Relaxed structures from a DFT study of a free-standing (101) film of 8 cation layers cut from polar orthorhombic (Pca21) Hf0.5Zr0.5O2; polar axis c, Hf and Zr in alternate planes, with 2 × (F⁻ added on the positive face and O replaced by F on the negative face) per 37 Å² cell

They can include metastable forms, forms that only their symmetry keeps from distorting, and reference structures, such as a clean host or a free molecule. Many lattices were held, and may come from another functional. Learned potentials proposed many of the starting structures, and made any amorphous part.

A film (4 F, 8 Hf, 30 O and 8 Zr atoms), relaxed in r2SCAN+rVV10:
50
Lattice="5.0387 0 0 0 7.3042 0 0 0 30.7" pbc="T T F"
F 0.896 3.997 7.018
F 4.525 1.159 8.863
Zr 1.19 3.931 8.914
O 2.088 2.098 9.006
O 2.108 5.803 8.985
Hf 1.235 0.271 9.423
O 4.38 4.025 9.645
Zr 3.518 2.263 10.698
O 2.671 0.281 10.829
O 0.174 6.619 10.793
O 2.134 3.892 10.882
Hf 3.457 5.579 10.892
O 0.366 1.899 11.328
O 4.42 4.504 12.342
Zr 1.192 0.402 12.637
O 2.684 2.016 12.617
O 2.18 5.733 12.595
Hf 1.215 3.747 12.833
O 4.429 7.299 13.389
O 0.437 2.288 13.999
Zr 3.631 5.601 14.253
O 2.729 3.682 14.431
O 2.169 0.089 14.537
Hf 3.622 1.708 14.55
O 0.487 4.955 14.634
O 4.599 0.664 16.07
Zr 1.422 3.879 16.182
O 2.87 5.51 16.226
O 2.346 1.9 16.301
Hf 1.432 7.3 16.503
O 4.586 3.37 16.772
O 0.592 5.643 17.343
Zr 3.851 1.853 17.905
O 2.354 3.586 18.146
Hf 3.857 5.177 18.115
O 2.892 7.14 18.139
O 0.67 1.089 18.355
O 4.709 3.725 19.42
Zr 1.598 0.001 19.837
O 2.919 1.711 19.865
O 2.388 5.294 19.924
O 4.856 6.292 19.935
Hf 1.548 3.336 20.059
O 0.659 1.604 21.066
Zr 3.839 5.309 21.339
O 2.98 3.475 21.736
Hf 3.864 1.651 21.796
F 0.593 4.428 21.845
O 2.961 7.108 21.762
F 4.204 1.617 23.682
